CrWB2(010) slab (space group Amm2, orthorhombic), 6.1 Å thick film / DFT (PBE) (remark: doubtful) / work function: 4.65 eV
NbMoS4 (space group C2/m, monoclinic) / PBE+D3(BJ) / formation energy: -1.09 eV per atom
ScAlN2(11-20) slab (space group P3m1, trigonal), 5.0 Å thick film / DFT (PBEsol) / ionization energy: 4.36 eV
Ga2SeS (space group P-3m1), sheet, 1 layer / PBE+D3(BJ) (remark: doubtful) / ionization energy: 5.92 eV
wurtzite indium(III) arsenide(10-10) slab, 14.9 Å thick film / r2SCAN meta-GGA / electron affinity: 4.36 eV; vs experiment: InAs (zincblende, F-43m): electron affinity = 4.9 eV (298 K)
In2AlN3(010) slab (space group Imm2, orthorhombic), 20.3 Å thick film / HSE06@PBE / calculated smallest direct gap: 1.603 eV
In2BrI (space group Amm2), sheet, 2 layers / DFT-LDA (remark: doubtful) / electron affinity: 3.33 eV
NaNbSeS(11-20) slab (space group P-6m2, hexagonal), 8.5 Å thick film / HSEsol / electron affinity: 3.58 eV
YAgGe (space group P31m, trigonal), Si-for-Ge substitution (next to 3 Ag and 6 Y), substituted fraction x = 1/9 / DFT (PBEsol) / lattice constant a: 7.040 Å / lattice constant c: 4.167 Å / mean distance from the doped site to its 9 nearest neighbours: 2.856 Å / change in volume per atom: -0.304 %
Ga2Al3P2As3 (space group Cm, monoclinic) / PBE+D3(BJ) / electron effective mass: 0.26 electron masses
Hf2Au (space group I4/mmm), Ti substituting for Hf, under -0.75% of biaxial strain in the (001) plane, 1 in 18 / r2SCAN+SOC / density of states within about 0.4 eV of the Fermi level: 0.427 states/eV per atom
Ga2S2Te(100) slab (space group I4_1md, tetragonal), 14.5 Å thick film / HSE06@PBE / calculated smallest direct gap: 2.717 eV
SnC3Si12 (space group P3m1, trigonal) / PET-OMat-S (machine-learned potential) / bulk modulus: 88 GPa
NbVO5(010) slab (space group Cm, monoclinic), 5.5 Å thick film / r2SCAN meta-GGA / ionization energy: 6.88 eV
WMo2(10-10) slab (space group P-3m1, trigonal), 3.8 Å thick film / DFT (PBEsol) / density of states within about 0.2 eV of the Fermi level: 1.090 states/eV per atom
ruthenium monophosphide(100) slab (space group Pnma, orthorhombic), 8.2 Å thick film / DFT (PBE) (remark: doubtful: it includes the strain energy of another functional's geometry) / surface energy: 2.25 J/m²
L12-ordered Fe3Pt, Mn-for-Fe substitution, with 4.17% manganese / DFT (PBEsol) / density of states within about 0.4 eV of the Fermi level: 1.219 states/eV per atom / spin polarisation near the Fermi level: -26.20 % / net spin moment of the cell: 64.61 μB / largest spin moment on one atom: 2.938 μB
NaCuSe (space group Cmme), neutral Se interstitial, under +0.8% of biaxial strain in the (110) plane, 24-atom cell, from the pure elements / PET-MAD-S 1.6+D3(BJ) (machine-learned potential) / formation energy: 1.29 eV
orthorhombic PdSn(001) slab, 12.6 Å thick film / DFT (PBEsol) / work function: 4.24 eV
zinc metasilicate (space group Cm, monoclinic), neutral O monovacancy (site 4 of 6), periodic cell with 40 atoms / DFT (PBE) (remark: doubtful: the cells may differ in a second way, such as a distortion that only some of them made, so their differences needn't come from the stated change) / mean outward shift of the defect site's first shell of neighbours: -0.212 Å / largest shift of a host atom: 0.379 Å
Zintl phase sodium thallide / DFT (PBEsol) / lattice constant a: 7.449 Å / density: 7.308 g/cm³ / mean distance to the nearest neighbour: 3.225 Å / shortest distance between two atoms: 3.225 Å; vs experiment: a = 7.49 Å (NaTl type)
Mg2SSe (space group P3m1), (11-20) surface, 12.5 Å film / PW91 / electron affinity: 3.38 eV
CuAu-ordered Ga2PAs, neutral interstitial Cu, 32 atoms per supercell, pure elements as reference / PBEsol+D3(BJ) (remark: doubtful: it includes the strain energy of another functional's geometry) / formation energy: 2.17 eV
In3AlO6 (space group R3), Sn substituting for In (site 1 of 3), 1 in 12 / DFT-LDA / substitution energy: 0.86 eV